FrPbBi (Imm2, no. 44), (010) slab, 10.8 Å thick; optPBE-vdW; ionization potential (IP): 3.48 eV